{"compound": "Na2O", "space_group": "Fm-3m", "method": "GGA-PBEsol", "isotropic Poisson ratio (VRH)": 0.229, "aggregate compressional wave velocity VP [km/s]": 6.125, "transverse elastic wave velocity in the polycrystal [km/s]": 3.630, "Debye temperature from elastic constants [K]": 495.7}